Calculated properties

At the HSE06 (CP2K, on relaxed structures, arrangements: 3) level, the elementary bismuth diffusion step along Si⁰–Si³⁺–O in structure B of the (001)-oriented Si–SiO2 interface (entry 5 with Si–Si = 2.34 Å and Si–O–Si = 137°) strained by +0.4% shows an energy change in the hop of 0.140 eV.
At the HSE06 (VASP, on a learned potential's structure) level, the sulfur diffusion step across site 2 (Si–O–Si = 117°) of amorphous SiO2 network model B at a strain of -2.1% and a charge of -1, following Si(IV)–O–Al with Al substituted for Si(IV) shows an energy change in the hop of -0.150 eV.
According to r2SCAN (CP2K, relaxed, arrangements: 3, mesh: 1), the interfacial B diffusion step in Si(110)/SiO2 (model E, entry 30, path Si⁰→Si²⁺→O, r(Si-Si) = 2.35 Å, θ(Si-O-Si) = 138°, charge = +1) has an energy change in the hop of -1.22 eV.
At the r2SCAN (VASP, relaxed, arrangements: 3) level, Se hopping along Si⁰-Si²⁺-O at a Si(001)/SiO2 interface, model B (entry 21: Si-Si 2.35 Å, Si-O-Si 142°) at -1.5% strain shows an energy change in the hop of 2.65 eV.
At the HSE level, Si hopping along Si³⁺-O-Si⁴⁺ in amorphous SiO2 with an oxygen vacancy (across 4: Si-O-Si 119°) shows an energy change in the hop of 0.110 eV.
At the r2SCAN (CP2K, on a learned potential's structure, repeats: 2x2x1) level, an atom of oxygen moving along Si(0)–Si(II)–O at the model B (001) Si–SiO2 interface (entry 35, 2.42 Å Si–Si bond, 145° Si–O–Si angle) strained by +2.0% shows an energy change in the hop of 5.85 eV.
At the HSE06 (CP2K, on relaxed structures, auxiliary basis: admm-tz2p, mesh: 1, relaxer: hse06) level, P hopping along Si⁴⁺-O-Si⁴⁺ in amorphous SiO2, model A (across 28: Si-O-Si 140°) shows an energy change in the hop of 0.260 eV.
According to r2SCAN (VASP, relaxed, arrangements: 3), the Li hop along Si²⁺-O-Si²⁺ at Si(001)/SiO2 (interface model B, across site 15, ∠Si-O-Si = 143°, q = +1) has an energy change in the hop of -0.120 eV.
At the HSE06 (CP2K, on relaxed structures, arrangements: 3) level, C hopping along NH(for O)-Si⁴⁺-O at a Si(001)/SiO2 interface, model B (around 26: Si-O-Si 151° and 121°) shows an energy change in the hop of 2.16 eV.
According to r2SCAN (VASP, relaxed, arrangements: 3), Si migration along the O–Sn–O pathway (Sn substituted for Si⁴⁺) at the Si(110)/SiO2 interface (model B, around site 9, Si–O–Si angles of 130° and 122°) has an energy change in the hop of -2.32 eV.
According to HSE06 (VASP, on a learned potential's structure), N hopping along O-Si⁴⁺-O in amorphous SiO2, model A (around 77: Si-O-Si 137° and 126°) has an energy change in the hop of -0.720 eV.
At the HSE06 (CP2K, on relaxed structures, auxiliary basis: admm-tz2p, cutoff ry: 1200, spin orbit: False) level, Ge migration along Si³⁺–O–Si⁴⁺ at the Si(110)/SiO2 interface (model D, across bridge 28, Si–O–Si angle 158°) shows an energy change in the hop of -0.190 eV.
According to HSE06 (VASP, on a learned potential's structure, mesh: 2), Sb hopping along Si⁰-Si³⁺-O at a Si(001)/SiO2 interface, model B (entry 5: Si-Si 2.34 Å, Si-O-Si 137°) at +0.4% strain has an energy change in the hop of 1.14 eV.
At the PET-MAD (a learned potential, repeats: 2x2x1) level, arsenic diffusion via Si¹⁺ → Si²⁺ → O at a -1.2%-strained Si(110)–SiO2 interface (model C, entry site 38, Si–Si distance of 2.36 Å, Si–O–Si bond angle of 139°) shows an energy change in the hop of 0.600 eV.
At the HSE06 (CP2K, on relaxed structures, spin orbit: False) level, Ga hopping along Si⁰-Si²⁺-O at a Si(001)/SiO2 interface, model A (entry 32: Si-Si 2.36 Å, Si-O-Si 142°) shows an energy change in the hop of -1.47 eV.
At the HSE06 (CP2K, on a learned potential's structure, mesh: 2) level, Pb diffusion via Si⁰–Ge–O (substitutional Ge on the Si²⁺ site) at the SiO2/Si(001) interface (model A, entry 4, d(Si–Si) = 2.37 Å, ∠Si–O–Si = 126°) at strain ε = +2.5% shows an energy change in the hop of -1.13 eV.
At the HSE06 (CP2K, on relaxed structures, force limit: 0.02) level, a single silicon diffusion step across the O–Ir–O unit, with Ir in place of Si(IV), at the SiO2-on-Si(110) boundary (structural model D, around site 29, 158° and 144° Si–O–Si bridges) shows an energy change in the hop of 1.45 eV.
At the HSE level, lead diffusion via the Si¹⁺-O-Si⁴⁺ pathway in Si(110)/SiO2 interface model A (across path 8, ∠Si-O-Si = 135°) shows an energy change in the hop of 1.19 eV.